compound & space group & case & measured & functional & result \\
\hline
C15 CaPt2 & Fd-3m & - & - & PBEsol & average DOS within approximately ±0.2 eV of the Fermi level 0.709 states/eV per atom; Drude plasma energy ħω_p averaged over directions 4.813 eV; (ρλ)_avg over directions 10.81 10⁻¹⁶ Ω m² \\
Cu2PdH2 & I4/mmm & - & - & PBE & average DOS within approximately ±0.2 eV of the Fermi level 0.229 states/eV per atom \\
W₅Ti₃ & No. 155 & fixed W₅Mo₃ cell & - & AM05 & average DOS within approximately ±0.2 eV of the Fermi level 1.119 states/eV per atom \\
MoTaW₂ & No. 123 & - & - & LDA & average DOS within approximately ±0.2 eV of the Fermi level 0.393 states/eV per atom; average vF 7.886 10⁵ m/s \\
AlB2-type niobium diboride & No. 191 & (112̄0) plane strained biaxially by +2%, remaining dimensions unchanged & - & PBE+SOC & average DOS within approximately ±0.2 eV of the Fermi level 0.366 states/eV per atom; average vF 7.796 10⁵ m/s \\
Zr3Al & Pm-3m & at 6 GPa & - & PBE & average DOS within approximately ±0.2 eV of the Fermi level 0.703 states/eV per atom; average vF 3.490 10⁵ m/s \\
AuGaPAs & No. 156 & - & - & PW91 & average DOS within approximately ±0.2 eV of the Fermi level 0.555 states/eV per atom; average vF 5.335 10⁵ m/s \\
titanium nitride & - & uniaxial strain ∥ [001]: +3.6% & unstrained TiN (Fm-3m): plasma energy = 7 eV & PBE & average DOS within approximately ±0.2 eV of the Fermi level 0.443 states/eV per atom; average vF 6.741 10⁵ m/s; Drude plasma energy ħω_p averaged over directions 7.514 eV; basal-plane Drude plasma energy ħω_p 7.635 eV; ħω_p,c 7.266 eV; (ρλ)_avg over directions 6.102 10⁻¹⁶ Ω m² \\